First-principles data

TaNbW2O8 (#65), (010) face, 3.5 Å thin film by DFT (LDA) => mean distance to the nearest neighbour 1.940 Å, distance between the film's outermost nuclei 2.564 Å, shortest distance between two atoms 1.890 Å
Sb2As2P3I3, sheet by DFT-PBE => mean distance to the nearest neighbour 2.634 Å, height between the outermost atoms 6.245 Å, lattice constant a 4.000 Å, lattice constant b 9.306 Å, mean distance from As to its 3 nearest neighbours 2.516 Å, mean distance from Sb to its 3 nearest neighbours 2.727 Å
NbP (#109), (110) face, 4.7 Å thin film by DFT (LDA) => mean distance to the nearest neighbour 2.469 Å, distance between the film's outermost nuclei 3.739 Å, shortest distance between two atoms 2.438 Å
ordered Mg0.5Zn0.5O (#166), (10-10) face, 5.2 Å thin film by DFT-PBEsol => mean distance to the nearest neighbour 1.914 Å, distance between the film's outermost nuclei 6.165 Å, shortest distance between two atoms 1.753 Å
CaAl2Si2-type BaCd2As2 (#164), (10-11) face, 10.4 Å thin film by DFT-r2SCAN => mean distance to the nearest neighbour 2.791 Å, distance between the film's outermost nuclei 10.07 Å, shortest distance between two atoms 2.601 Å
rutile TiO2 (P42/mnm), (100) surface, 6.9 Å film by DFT-PBEsol => mean distance to the nearest neighbour 1.871 Å, distance between the film's outermost nuclei 6.470 Å, shortest distance between two atoms 1.844 Å
IrPt (#166), (10-10) face, 5.5 Å thin film by DFT (LDA) => mean distance to the nearest neighbour 2.608 Å, distance between the film's outermost nuclei 4.534 Å, shortest distance between two atoms 2.581 Å
Ni6Ge2P (#189), (10-10) face, 15.9 Å thin film by DFT-PBEsol => mean distance to the nearest neighbour 2.269 Å, distance between the film's outermost nuclei 14.33 Å, shortest distance between two atoms 2.170 Å